First-principles data

Zr4Nb4BiSb3 (Amm2)
functional: PET-OMat-S (machine-learned potential)
maximum phonon frequency at Γ (simulation cell): 248.3 cm^-1
energy of mixing ΔE_mix (reference states: ZrNbSb and ZrNbBi, both in space group I4/mmm): 7.475 meV/atom

LaY3Lu2N6 (C2)
functional: DFT (PBEsol)
maximum phonon frequency at Γ (simulation cell): 559.6 cm^-1

Ba2Pb2HfZr3O12 (P-4m2)
functional: DFT (PBEsol)
maximum phonon frequency at Γ (simulation cell): 819.4 cm^-1

Ni8Zn3Hg3Ge2 (Amm2)
functional: PET-OMat-S (machine-learned potential)
maximum phonon frequency at Γ (simulation cell): 242.1 cm^-1

Hg4Zn5CdS6Te4 (Cm)
functional: SevenNet-0 (machine-learned potential)
maximum phonon frequency at Γ (simulation cell): 271.2 cm^-1
energy of mixing ΔE_mix (reference states: Hg2Cd3S3Te2 and Hg2Zn3S3Te2, both in space group R3m): 0.329 meV/atom

Ba2SnTeS6 (Pmn21)
functional: PET-OMat-S (machine-learned potential)
maximum phonon frequency at Γ (simulation cell): 319.2 cm^-1
energy of mixing ΔE_mix (reference states: BaTeS3 and BaSnS3, both in space group Pnma): 37.28 meV/atom

ZnCdTaN3 (C2/m)
functional: DFT (r2SCAN)
maximum phonon frequency at Γ (simulation cell): 690.8 cm^-1

Ag8Au2Sn2BiSb3 (Fmm2)
functional: PET-MAD-S 1.6 (machine-learned potential)
maximum phonon frequency at Γ (simulation cell): 127.9 cm^-1
energy of mixing ΔE_mix (reference states: Ag4AuSnSb2 and Ag4AuSnBi2, both in space group P-4m2): 1.762 meV/atom

La9CoNi2Bi3 (P-3m1)
functional: MACE-MPA-0 (machine-learned potential)
maximum phonon frequency at Γ (simulation cell): 153.6 cm^-1

Mg2SSe (Pmn21)
functional: PET-OMat-S (machine-learned potential)
maximum phonon frequency at Γ (simulation cell): 330.4 cm^-1

CaZn3PS2Cl (Immm)
functional: SevenNet-0 (machine-learned potential)
maximum phonon frequency at Γ (simulation cell): 375.4 cm^-1

Ag4C4N4TeS3 (Pm)
functional: PET-MAD-S 1.6 (machine-learned potential)
maximum phonon frequency at Γ (simulation cell): 2130 cm^-1
energy of mixing ΔE_mix (reference states: AgCNS and AgCNTe, both in space group Pnnm): 6.066 meV/atom

CdZn4SeS3Te (C2)
functional: SevenNet-l3i5 (machine-learned potential)
maximum phonon frequency at Γ (simulation cell): 284.6 cm^-1
energy of mixing ΔE_mix (reference states: CdZn4Se4Te and CdZn4S4Te, both in space group Imm2): 5.208 meV/atom

ZrV3Co2 (Fmm2)
functional: PET-OMat-S (machine-learned potential)
maximum phonon frequency at Γ (simulation cell): 301.2 cm^-1

sodium niobate (R3c)
functional: DFT (PBEsol)
maximum phonon frequency at Γ (simulation cell): 903.0 cm^-1

LaPt2Au2 (Immm)
functional: PET-MAD-S 1.6 (machine-learned potential)
remark: doubtful: it relaxed to a cell whose proportions differ from the given one's by over 8%
maximum phonon frequency at Γ (simulation cell): 185.4 cm^-1
energy of mixing ΔE_mix (reference states: LaAu4 and LaPt4, both in space group I4/mmm): -2.051 meV/atom